- SiHI_ads → SiH_ads + I_ads on silicon-terminated Mo3Si(110): r²SCAN+rVV10//rev-vdW-DF2 (remark: the same calculation in rev-vdW-DF2 missed its lab check) E_TS − E_IS, with the adsorbed reactant as initial state 0.09 eV
- reaction Ru(C2H5)Cp(CO)2* → Ru(cyclo[CCHCHCHCH])(C2H5)(CO)2* + H* on Ru(10-15) precovered with 8.9 NH per nm², 1.69 nm² cell: rev-vdW-DF2 (remark: this method missed its lab check on clean surfaces' barriers) E_TS − E_IS, with the adsorbed reactant as initial state 1.09 eV, transition-state energy relative to the gas-phase reactant -0.54 eV
- CHCHCCH* dissociation into CHCHC* and CH* on the Al-terminated θ-CuAl2(001) surface: rev-vdW-DF2 (remark: this method missed its lab check) E_TS − E_IS, with the adsorbed reactant as initial state 1.17 eV
- surface reaction C2H6* → C2H5* + H* on the Si-terminated PtSi(011) surface (axes b < a < c): RPBE//rev-vdW-DF2 (remark: the reactant is unbound in this method, so this means little) E_TS − E_IS, with the adsorbed reactant as initial state 1.39 eV
- SiH3Br_ads → SiH3_ads + Br_ads on silicon-terminated TaSi2(10-12): optB88-vdW//rev-vdW-DF2 (remark: the same calculation in rev-vdW-DF2 missed its lab check; it probably has a faster way to split) E_TS − E_IS, with the adsorbed reactant as initial state 0.35 eV, transition-state energy relative to the gas-phase reactant -0.08 eV
- AlClF_ads → AlCl_ads + F_ads on aluminum-terminated RuAl(100): r²SCAN+rVV10//rev-vdW-DF2 (remark: the same calculation in rev-vdW-DF2 missed its lab check) E_TS − E_IS, with the adsorbed reactant as initial state 0.85 eV
- H-transfer step from adsorbed CH3CH2O to the Rh(111) surface, CH3CH2O* → CH3CHO* + H*: optB88-vdW//rev-vdW-DF2 (remark: the same calculation in rev-vdW-DF2 missed its lab check) E_TS − E_IS, with the adsorbed reactant as initial state 0.66 eV
- AlF_ads → Al_ads + F_ads on the (110) surface of molybdenum: rev-vdW-DF2 (remark: this method missed its lab check) E_TS − E_IS, with the adsorbed reactant as initial state 1.14 eV, transition-state energy relative to the gas-phase reactant -1.40 eV
- dissociation step CH3CH(ad) → CH3(ad) + CH(ad) on β-Mo2N(001) with mixed Mo/N termination: RPBE//rev-vdW-DF2 E_TS − E_IS, with the adsorbed reactant as initial state 0.61 eV
- the reaction SiCl3CH3* → CH3* + SiCl3* on Si-terminated CoSi2(111): optB88-vdW//rev-vdW-DF2 (remark: the same calculation in rev-vdW-DF2 missed its lab check; a structure isn't fully relaxed) E_TS − E_IS, with the adsorbed reactant as initial state 2.02 eV, transition-state energy relative to the gas-phase reactant 1.50 eV
- the reaction SiFI2* → SiFI* + I* on Si-terminated NiSi2(111): rev-vdW-DF2 (remark: this method missed its lab check) E_TS − E_IS, with the adsorbed reactant as initial state 0.61 eV
- reaction Ta(NH2)Cp(CO)* → Ta(NH2)(Cp)* + CO* on N-terminated ε-TaN(10-11): rev-vdW-DF2 (remark: this method missed its lab check) E_TS − E_IS, with the adsorbed reactant as initial state 1.66 eV
- the reaction CH2OH* → CH2* + OH* on Si-terminated tetragonal MoSi2(112): rev-vdW-DF2 (remark: this method missed its lab check) E_TS − E_IS, with the adsorbed reactant as initial state 0.88 eV
- CH3NH2_ads → CH2NH2_ads + H_ads on aluminum-terminated Al3Ta(110): r²SCAN+rVV10//rev-vdW-DF2 (remark: the same calculation in rev-vdW-DF2 missed its lab check) E_TS − E_IS, with the adsorbed reactant as initial state 1.67 eV, transition-state energy relative to the gas-phase reactant 0.48 eV
- decomposition SiF2* → SiF* + F* over Ni-terminated δ-Ni2Si(100), indexed with b < a < c: r²SCAN+rVV10//rev-vdW-DF2 (remark: the same calculation in rev-vdW-DF2 missed its lab check) E_TS − E_IS, with the adsorbed reactant as initial state 0.96 eV, transition-state energy relative to the gas-phase reactant -1.78 eV
- the reaction CF3C(O)O* → CF3CO* + O* on Ir(111): optB88-vdW//rev-vdW-DF2 (remark: the same calculation in rev-vdW-DF2 missed its lab check) E_TS − E_IS, with the adsorbed reactant as initial state 1.22 eV
- the reaction CH3CC* → CH2CC* + H* on Al/Rh-terminated RhAl(110): r²SCAN+rVV10//rev-vdW-DF2 (remark: the same calculation in rev-vdW-DF2 missed its lab check) E_TS − E_IS, with the adsorbed reactant as initial state 1.27 eV
- CH3C(CH2)(CH3)N* → CH3C(CH2)CH3* + N* on the Si-terminated tetragonal WSi2(112) surface: optB88-vdW//rev-vdW-DF2 (remark: the same calculation in rev-vdW-DF2 missed its lab check) E_TS − E_IS, with the adsorbed reactant as initial state 0.65 eV
- H-transfer step from adsorbed CH3N(C)CH3 to the Cu(111) surface, CH3N(C)CH3* → CH3N(C)CH2* + H*: RPBE//rev-vdW-DF2 E_TS − E_IS, with the adsorbed reactant as initial state 1.88 eV
- CH3CH(CH3)NCCHNC(C)CH3* dissociation into CH3CH(CH3)NCCHN* and CH3CC* on the Al/Co-terminated CoAl(110) surface: rev-vdW-DF2 (remark: this method missed its lab check; the program warned about an electronic state) E_TS − E_IS, with the adsorbed reactant as initial state 0.82 eV
- H-transfer step from adsorbed CHCCHC to the Co(0001) surface, CHCCHC* → CCHCC* + H*: rev-vdW-DF2 (remark: this method missed its lab check) E_TS − E_IS, with the adsorbed reactant as initial state 1.17 eV
- reaction Ti(CH3NCH2)(N(CH3)2)* → Ti(N(CH3)2)* + CH3NCH2* on Si-terminated C49-TiSi2(021) (axes a < c < b): rev-vdW-DF2 (remark: this method missed its lab check) E_TS − E_IS, with the adsorbed reactant as initial state 0.92 eV
- reaction Sc(Me-amd)* → Sc(CH3NC(CH3)NCH2)* + H* on Sc/Si-terminated ScSi(010) (axes c < a < b), Me-amd: N,N'-dimethylacetamidinate: r²SCAN+rVV10//rev-vdW-DF2 (remark: the same calculation in rev-vdW-DF2 missed its lab check; the program warned about an electronic state; the barrier may be too low, as DFT didn't follow the whole path) E_TS − E_IS, with the adsorbed reactant as initial state 1.07 eV
- dissociation of adsorbed Nb(CH2)(CH3)2Cl2 into adsorbed Nb(CH3)2Cl2 and CH2 on the Si-terminated NbSi2(10-12) surface: optB88-vdW//rev-vdW-DF2 (remark: the same calculation in rev-vdW-DF2 missed its lab check; a bond is so stretched that an adsorbate may be little more than its pieces; the barrier may be far too high, as the path may not begin at the reactant's lowest pose) E_TS − E_IS, with the adsorbed reactant as initial state 1.15 eV
- reaction Ru(chd)(CO)2* → Ru(CO)2* + chd* on Ru/Si-terminated CsCl-type RuSi(110), chd: 1,3-cyclohexadiene: r²SCAN+rVV10//rev-vdW-DF2 (remark: the same calculation in rev-vdW-DF2 missed its lab check) E_TS − E_IS, with the adsorbed reactant as initial state 1.46 eV
- reaction Ti(C2H5)CpCl2* → Ti(C2H4)CpCl2* + H* on Al-terminated γ-TiAl(110): r²SCAN+rVV10//rev-vdW-DF2 (remark: the same calculation in rev-vdW-DF2 missed its lab check; the energy of spin polarization is rev-vdW-DF2's; the barrier may be too low, as DFT didn't follow the whole path; the barrier may be far too high, as the path may not begin at the reactant's lowest pose; the slab's lower magnetic state isn't used) E_TS − E_IS, with the adsorbed reactant as initial state 1.06 eV
- Ti(NH2)F2*-to-Ti(HF)(NH)F* step over the N/Ti-terminated TiN(100) facet: r²SCAN+rVV10//rev-vdW-DF2 (remark: the same calculation in rev-vdW-DF2 missed its lab check; only an estimate, as no saddle converged) E_TS − E_IS, with the adsorbed reactant as initial state 2.44 eV
- the reaction HMe-amd* → Me-amd* + H* on Si-terminated IrSi(011) (axes b < a < c), HMe-amd: N,N'-dimethylacetamidine, Me-amd: N,N'-dimethylacetamidinate: RPBE//rev-vdW-DF2 E_TS − E_IS, with the adsorbed reactant as initial state 0.84 eV, transition-state energy relative to the gas-phase reactant -0.32 eV
- decomposition of adsorbed SiH2CH3 to adsorbed SiHCH3 and adsorbed H on silicon-terminated TiSi(210) (indexed with b < c < a): r²SCAN+rVV10//rev-vdW-DF2 (remark: the same calculation in rev-vdW-DF2 missed its lab check) E_TS − E_IS, with the adsorbed reactant as initial state 0.30 eV
- dissociation of adsorbed CCN into adsorbed C2 and N on the Al/Ir-terminated IrAl(110) surface: rev-vdW-DF2 (remark: this method missed its lab check) E_TS − E_IS, with the adsorbed reactant as initial state 1.98 eV